Calculated properties

* trigonal Au4In3Sb3(11-20) [P3m1, trigonal], t_film = 4.6 Å: HSE06 hybrid DFT D(E) averaged from about 0.2 eV below to about 0.2 eV above EF 0.403 states/eV per atom